Computed values

r2SCAN+D3(BJ) predicts that GaVO4 (C2/m) has a directionally averaged hole effective mass (harmonic mean) of 2.059 m_0.
MACE-MPA-0+D3(BJ) (machine-learned potential) gives AgScBa2O4 (P4/mmm) an average volume per atom of 18.0 Å3/atom.